Calculated properties

- Zn₃S₂Te (space group #156): WC calculated energy of the lowest unoccupied state relative to the highest occupied state 0.174 eV, calculated largest energy gap near the Fermi level 0.249 eV
- Hg4STe3 (space group P-4m2): HSE06 calculated energy of the lowest unoccupied state relative to the highest occupied state 0.192 eV
- CaIn₂SnO₆ (space group #146), neutral native Ca interstitial, cell size N_atoms = 30: GW (G0W0@HSE06) calculated energy of the lowest unoccupied state relative to the highest occupied state 1.694 eV
- BaPdNiO₄ (space group #74): WC calculated energy of the lowest unoccupied state relative to the highest occupied state 0.038 eV
- CdHg₄Zn₃Te₈ (space group #35), Ga on the Zn site (site 2 of 2), 1/6 substitution: PBEsol calculated energy of the lowest unoccupied state relative to the highest occupied state 0.000 eV
- BiSb₂Te₃ (space group #164), S on the Te site (next to 3 Sb), 1/24 substitution: HSE06+D3(BJ) calculated energy of the lowest unoccupied state relative to the highest occupied state 0.120 eV
- Hg₄SSe₃ (space group #25): r2SCAN+D4 calculated energy of the lowest unoccupied state relative to the highest occupied state 0.000 eV
- Fr4ZnP2 (space group R-3m), Si substituting for P, 1 in 8: PBEsol calculated energy of the lowest unoccupied state relative to the highest occupied state 0.000 eV